Computed values

S interface diffusion at the Rh(111) ∥ α-Al<sub>2</sub>O<sub>3</sub>(0001) CSL interface (Al-terminated), 3:1 supercell match, relative rotation 30°, with the strain (-2.2% and -2.2%) applied to Al<sub>2</sub>O<sub>3</sub> / DFT-r2SCAN (remark: this method missed its lab check; an idealized interface; the cell's two interfaces act on each other across the thin layer) / S–V pair migration energy along [-101] (Rh sites) 1.11 eV / S–V pair migration energy along [1-21] (Rh sites) 1.11 eV / S interstitial(cy) migration barrier along [-101] 0.85 eV / S interstitial(cy) migration barrier along [1-21] 0.85 eV